HISS run on chalcopyrite silver indium selenide finished: band gap calculated with HISS = 1.32 eV, calculated difference between the lowest direct and fundamental band gaps (E_dir − E_g) in HISS = 0.00 eV; vs experimental value: band gap 1.24 eV (chalcopyrite)